AgCa4Zn (P4/mmm) was studied in optB88-vdW, where its mean density of states in a window of roughly ±0.2 eV centred on E_F equals 0.932 states/eV per atom.
Within revTPSS, AuGaSrZn (R3m) is found to have a mean density of states in a window of roughly ±0.2 eV centred on E_F of 0.590 states/eV per atom and a mean Fermi speed of 5.179 10⁵ m/s.
Within OFR2, Au3In4 (R-3m) is found to have a mean density of states in a window of roughly ±0.2 eV centred on E_F of 0.364 states/eV per atom.
Within r²SCAN+SOC, AgAu (I41/amd) is found to have a mean density of states in a window of roughly ±0.2 eV centred on E_F of 0.270 states/eV per atom and a mean Fermi speed of 11.85 10⁵ m/s.
SrNiRuGe2 (I-4m2) (+3% biaxial strain in the (001) plane) was studied in LDA (VWN), where its mean density of states in a window of roughly ±0.2 eV centred on E_F equals 0.566 states/eV per atom.
AuC2Hf4Si (P-6m2) (on the lattice of Ta4AuSiC2) was studied in LDA, where its mean density of states in a window of roughly ±0.2 eV centred on E_F equals 0.407 states/eV per atom.
CoHf2 (P-3m1) was studied in LDA, where its mean density of states in a window of roughly ±0.2 eV centred on E_F equals 1.194 states/eV per atom.
ordered CdS0.25Se0.25Te0.5 (Pmm2) was studied in rVV10, where its mean density of states in a window of roughly ±0.2 eV centred on E_F equals 0.361 states/eV per atom.
WPt2Cu (P4/mmm) (-0.75% biaxial strain in the (100) plane) was studied in HISS+SOC, where its mean density of states in a window of roughly ±0.2 eV centred on E_F equals 0.273 states/eV per atom, its mean Fermi speed equals 7.444 10⁵ m/s, its strain energy equals 2.455 meV/atom and its average in-plane stress (tensile positive) equals -3.828 GPa.
Hf3CO2 (Immm) (+1% biaxial strain in the (001) plane) was studied in r2SCAN, where its mean density of states in a window of roughly ±0.2 eV centred on E_F equals 0.289 states/eV per atom, its strain energy equals 2.791 meV/atom and its average in-plane stress (tensile positive) equals 3.477 GPa.
CoSi2WZr (I-4m2) (+3% biaxial strain in the (110) plane, other dimensions held) was studied in PBEsol, where its mean density of states in a window of roughly ±0.2 eV centred on E_F equals 0.914 states/eV per atom, its electron spin polarization in an energy window around E_F equals -29.89 %, its maximum spin magnetic moment on a single atom equals 1.008 μ_B, its strain energy equals 35.41 meV/atom and its average in-plane stress (tensile positive) equals 11.71 GPa.
AuCaSi (P-6m2) was studied in r2SCAN, where its mean density of states in a window of roughly ±0.2 eV centred on E_F equals 0.401 states/eV per atom, its mean Fermi speed equals 7.048 10⁵ m/s, its Drude ħω_p (rms average over x, y and z) equals 5.410 eV, its Drude plasma frequency for light polarized in the basal plane equals 5.241 eV, its Drude plasma energy ħω_p along the c axis equals 5.732 eV and its orientationally averaged ρλ figure of merit equals 14.19 10⁻¹⁶ Ω m².
BaMgO6WY (Cm) was studied in r2SCAN, where its mean density of states in a window of roughly ±0.2 eV centred on E_F equals 0.499 states/eV per atom.
tetradymite-type Hf2PTe2 was studied in rVV10, where its mean density of states in a window of roughly ±0.2 eV centred on E_F equals 0.356 states/eV per atom, its Voigt–Reuss–Hill shear modulus equals 27.35 GPa, its polycrystalline Young's modulus (Hill) equals 68.31 GPa, its C11 equals 121.3 GPa, its C12 equals 33.08 GPa and its C13 equals 19.88 GPa.
Within PBEsol, HfZrTi2Si4 (Pm) is found to have a mean density of states in a window of roughly ±0.2 eV centred on E_F of 0.278 states/eV per atom, a Voigt–Reuss–Hill shear modulus of 103.1 GPa, a polycrystalline Young's modulus (Hill) of 253.2 GPa, a ν_VRH of 0.228, a longitudinal wave speed c_L in a polycrystal of 6.820 km s⁻¹ and a transverse wave speed c_T in a polycrystalline solid of 4.047 km s⁻¹.
Within LDA (VWN), InGa4Bi5 (I-4m2) is found to have a mean density of states in a window of roughly ±0.2 eV centred on E_F of 0.145 states/eV per atom.
Within HSE06, Al2PtRh (P4/mmm) is found to have a mean density of states in a window of roughly ±0.2 eV centred on E_F of 0.195 states/eV per atom, a mean Fermi speed of 10.74 10⁵ m/s, a Voigt–Reuss–Hill shear modulus of 101.2 GPa, a polycrystalline Young's modulus (Hill) of 261.9 GPa, a ν_VRH of 0.294 and a longitudinal wave speed c_L in a polycrystal of 5.707 km s⁻¹.
Within AM05, body-centered cubic Ta is found to have a mean density of states in a window of roughly ±0.2 eV centred on E_F of 1.304 states/eV per atom, a mean Fermi speed of 6.162 10⁵ m/s, a Drude ħω_p (rms average over x, y and z) of 9.185 eV and an orientationally averaged ρλ figure of merit of 4.112 10⁻¹⁶ Ω m². Experiment gives it a plasma energy of 6.2 eV.
Within r²SCAN+rVV10, ordered CaGe2As0.5P1.5 (Pm) (+6.75% shear strain between [010] and [001]) is found to have a mean density of states in a window of roughly ±0.2 eV centred on E_F of 0.068 states/eV per atom, a strain energy of 20.45 meV/atom and a shear component of the stress tensor of 4.638 GPa.
Within OFR2, BaCu2Ge2Sc (P-3m1) (on the lattice of BaYCu2Ge2) is found to have a mean density of states in a window of roughly ±0.2 eV centred on E_F of 0.431 states/eV per atom.
Within r2SCAN, TaNi2Si2 (I4/mmm) (at 10 GPa) is found to have a mean density of states in a window of roughly ±0.2 eV centred on E_F of 0.454 states/eV per atom.
AuSbSn2 (R-3m) (+3% biaxial strain in the (0001) plane) was studied in SCAN+rVV10, where its mean density of states in a window of roughly ±0.2 eV centred on E_F equals 0.450 states/eV per atom, its mean Fermi speed equals 9.373 10⁵ m/s, its strain energy equals 9.420 meV/atom and its average in-plane stress (tensile positive) equals 2.021 GPa.
Within LAK, Ni2RuW (I-4m2) is found to have a mean density of states in a window of roughly ±0.2 eV centred on E_F of 0.748 states/eV per atom and a mean Fermi speed of 3.091 10⁵ m/s.
Within rev-vdW-DF2, SZr (P4/nmm) (+1.6% biaxial strain in the (110) plane) is found to have a mean density of states in a window of roughly ±0.2 eV centred on E_F of 0.709 states/eV per atom, a strain energy of 8.926 meV/atom and an average in-plane stress (tensile positive) of 4.631 GPa.
Br5Cs2Mo (P4/mmm) was studied in PBEsol+SOC (remark: not the ground state), where its mean density of states in a window of roughly ±0.2 eV centred on E_F equals 0.392 states/eV per atom, its maximum spin magnetic moment on a single atom equals 2.405 μ_B and its maximum on-site orbital magnetic moment (absolute value) equals 0.055 μ_B.
Within HSE12s, As2BeSr2 (Cmc21) (on the lattice of Sr2BeP2) is found to have a mean density of states in a window of roughly ±0.2 eV centred on E_F of 0.039 states/eV per atom.
AgPd3Ti2 (P4mm) (on the lattice of Hf2Pd3Ag) was studied in HSE06, where its mean density of states in a window of roughly ±0.2 eV centred on E_F equals 0.340 states/eV per atom.
Al2BiSbTe4 (P2/m) (at 1 GPa) was studied in TM, where its mean density of states in a window of roughly ±0.2 eV centred on E_F equals 0.436 states/eV per atom.
Within N12, BiNi6V (P4/mmm) (remark: doubtful: the average over energy may be far from the value at the Fermi level itself, and can even change the other way) is found to have a mean density of states in a window of roughly ±0.2 eV centred on E_F of 0.814 states/eV per atom.
InRh2Zn (P4/mmm) (+1% biaxial strain in the (110) plane) was studied in HISS, where its mean density of states in a window of roughly ±0.2 eV centred on E_F equals 0.243 states/eV per atom, its mean Fermi speed equals 8.382 10⁵ m/s, its strain energy equals 3.167 meV/atom and its average in-plane stress (tensile positive) equals 3.340 GPa.
Within HSE06, AlCW2 (P63/mmc) (-2.25% biaxial strain in the (10-10) plane) is found to have a mean density of states in a window of roughly ±0.2 eV centred on E_F of 0.389 states/eV per atom, a strain energy of 19.16 meV/atom and an average in-plane stress (tensile positive) of -10.99 GPa.
CGe7 (Amm2) (+0.8% biaxial strain in the (001) plane) was studied in HSE12, where its mean density of states in a window of roughly ±0.2 eV centred on E_F equals 0.044 states/eV per atom, its strain energy equals 1.295 meV/atom and its average in-plane stress (tensile positive) equals 1.272 GPa.